{"formula": "Mo3Si", "sg": "Pm-3n", "case": "interstitial Si", "xc": "r2SCAN + dilute-defect thermodynamics", "remark": "not checked against measurements; a host atom left its site as it relaxed", "E_f,eff (low T, stoichiometric composition) [eV]": 6.66}